Computed values

With rev-vdW-DF2, we obtain for an adlayer of CO on Hf/N-terminated HfN(100) (1.03 nm² cell) (remark: not checked against measurements; the surface itself rearranges; at best metastable in rev-vdW-DF2; a forced packing, past saturation; the program warned about an electronic state) a mean adsorption energy per adsorbate (negative if bound) (15.6 per nm²) of -0.56 eV. With r2SCAN+rVV10, we obtain for a free-standing (100) film of 6 cation layers cut from polar orthorhombic (Pca21) HfO2 (polar axis c, with 1 × (3 O replaced by 2 N) on each face per 25 Å² cell) (remark: the same calculation in HSE06 missed its lab check; the k-mesh can miss a band edge) an ionisation energy (from the bulk band edge, mean of both faces) of 7.86 eV.